crystal	space group	method	bulk modulus [GPa]
Ga2NiRhCa	I-4m2, tetragonal	DFT-PBEsol	97
Sn2FeMn	Fm-3m, cubic	DFT-PBEsol	104